[RPBE//rev-vdW-DF2] an adlayer of CH3O on Si-terminated Mo5Si3(110), 1.01 nm² cell (remark: not checked against measurements; the surface itself rearranges; at best metastable in rev-vdW-DF2): E_f/adsorbate (mean) at 11.9 per nm², gas references CH4, H2O and H2 = 1.84 eV
[scalar-relativistic LDA] single gas-phase pair of neutral Mg and Sc atoms, lowest electronic state found, classical scattering by the repulsive part of the potential, by centre-of-mass energy (remark: not checked against measurements): transport cross section at 100 eV = 3.12 Å², transport cross section at 300 eV = 1.61 Å², transport cross section at 1000 eV = 0.720 Å², transport cross section at 3000 eV = 0.312 Å²
[G0W0@r2SCAN + r2SCAN+rVV10 relaxation energies] monoclinic As2Se3 [P2_1/c], As-site In, on the 4e site with 3 Se neighbours at a mean 2.42 Å (remark: a charge may not be stable; a lower state may be missing; not converged with the cell's size; not checked against measurements): charge-state transition level (−/2−) referenced to the VBM = 1.94 eV
[RPBE-D3//r2SCAN+rVV10] ClF3 adsorbed on bare bixbyite In2O3(111), coverage 0.56 per nm², intact (remark: not checked against measurements; partly dissociated, with a bond stretched by over 18%; at best metastable, as a reacted form is lower in r2SCAN+rVV10): electronic adsorption energy ΔE_ads, exothermic negative = -1.27 eV
[r2SCAN] 4H-SiC, complex formed by interstitial H and a native C interstitial, 4H polytype, charge 0, Cs symmetry, local vibrational mode: the 2nd highest of 7, a bend or wag of H across its bond to C: wave number within the harmonic approximation = 1481 cm⁻¹, ω_harm (¹²C → ¹³C at the defect's C) = 1478 cm⁻¹, wavenumber ν̃ in the harmonic approximation (C-13 replacing one C-12 atom 1.40 Å away from the defect's C) = 1471 cm⁻¹
[r2SCAN] amorphous indium gallium oxide with an atomic In:Ga ratio of 1:5, O atom (bonded to 1 In and 2 Ga; 2.53 Å from the defect) at an O vacancy (charge 0; the missing O was bonded to 3 Ga; nearest metals Ga at 1.4 Å, Ga at 1.5 Å, Ga at 2.3 Å, Ga at 2.7 Å and Ga at 3.4 Å) (remark: such values missed their lab check; a learned potential made the glass; includes a lasting rearrangement of the glass): ¹⁷O quadrupolar coupling constant C_Q = 4.21 MHz, quadrupole asymmetry parameter η = 0.82
[r2SCAN-D4//ωB97X-D3(BJ)] gas-phase dissociative ionization e⁻ + NMe2Pr → CH2NMe2⁺ + C2H5 + 2 e⁻, parent molecule: N,N-dimethylpropylamine: minimum energy thermochemically required for the reaction at 0 K = 8.65 eV
[r2SCAN+rVV10] amorphous SiO2 with 4.1 OH per nm², reaction O-SiPh(OMe)2* + H2O → O-SiPh(OH)(OMe)* + MeOH (co-reactant's ligand exchange; following O-H* + SiPh(OMe)3 → O-SiPh(OMe)2* + MeOH; the grafted Si is bonded to one O of the surface), 1.45 nm² cell (remark: this method missed its lab check on barriers; a higher saddle may lie on the way; one patch of a glass that a learned potential made): barrier height referenced to the adsorbed state = 1.13 eV, TS energy vs. separated reactants = 0.49 eV, backward barrier from the adsorbed products = 0.68 eV
[r2SCAN] amorphous multicomponent oxide with In, Ga and Zn cations in a mole ratio of 1:3:6, O atom (bonded to 2 Ga and 1 Zn at 1.82 to 2.00 Å), defect-free, quenched sample 1 (remark: such values missed their lab check; a learned potential made the glass): ¹⁷O quadrupolar coupling constant C_Q = 5.14 MHz, quadrupole asymmetry parameter η = 0.59
[LAK] YAgSb2 [P4/nmm], r2SCAN structure: ballistic-limit conductance per cross-sectional area, current crossing the (001) plane = 0.127 ×10¹⁵ S/m², ballistic-limit conductance per cross-sectional area, current crossing the (100) plane = 0.388 ×10¹⁵ S/m², ballistic-limit conductance per cross-sectional area, current crossing the (110) plane = 0.344 ×10¹⁵ S/m², ballistic-limit conductance per cross-sectional area, current crossing the (101) plane = 0.367 ×10¹⁵ S/m², ballistic-limit conductance per cross-sectional area, current crossing the (111) plane = 0.333 ×10¹⁵ S/m²
[HISS] monoclinic HfO2, interstitial Ti, net spin 1 μB at charge -1 and 0 μB at charge -2 (remark: this method missed its lab check): charge-state transition level (−/2−) referenced to the VBM = 6.35 eV, charge-state transition level (−/2−) under the CBM = 0.23 eV
[optB88-vdW//rev-vdW-DF2] the reaction cyclo[C(CHCH)CCHCHCHCH]* → cyclo[C(CHCH)CCCHCHCH]* + H* on Mo(321) (remark: not checked against measurements): Δ_rE for separately adsorbed species = -0.99 eV